First-principles data

V_N–F pair near the Si₃N₄/GaN heterointerface on the polar faces, interface 1, GaN (0001) (Ga face)/amorphous Si₃N₄, d = 1.2 Å into the Si₃N₄ by r2SCAN (remark: one site in one model; not checked against measurements) -> F binding energy at fixed charge state q = +2 (free-atom reference, positive = bound) 6.71 eV, F binding energy at fixed charge state q = +1 (free-atom reference, positive = bound) 4.74 eV, F binding energy at fixed charge state q = 0 (free-atom reference, positive = bound) 5.41 eV, binding energy relative to an isolated F atom (positive if bound) with the Fermi level at the valence band maximum of GaN 6.21 eV, energy gain on capture of a neutral F atom from vacuum (Fermi level at the centre of the GaN gap, positive if exothermic) 5.52 eV, F binding energy Eb (free-atom reference, positive if bound, EF at the GaN CBM) 5.35 eV
O vacancy with added F near the interface of HfO₂/SiO₂ on Si(001), a-SiO₂ region, 0.1 Å from interface 1 (top face of Si(001) facing SiO₂) by r2SCAN (remark: one site in one model; not checked against measurements) -> F binding energy at fixed charge state q = 0 (free-atom reference, positive = bound) 4.00 eV, F binding energy with respect to the isolated atom, Fermi energy at the valence-band edge of Si (positive if binding is favourable) 4.63 eV, binding energy relative to an isolated F atom with the Fermi level at Si midgap (positive = bound) 4.25 eV, binding energy Eb with respect to a free F atom (EF at the Si CBM, Eb > 0 if bound) 4.19 eV